At the HSE06@PBE level, an atomically thin sheet of MoSSe (in-plane ε_xx = ε_yy = +3%) (remark: doubtful) shows an E_vac − E_CBM of 4.01 eV.
According to HSE06@PBE, an atomically thin sheet of Sb2Se3 has an E_vac − E_CBM of 4.26 eV.
According to PBEsol, a sheet of Hf4Se3S5 (+1.2% biaxial strain in its plane) has an E_vac − E_CBM of 5.19 eV.
At the rev-vdW-DF2 level, a sheet of P shows an E_vac − E_CBM of 4.57 eV.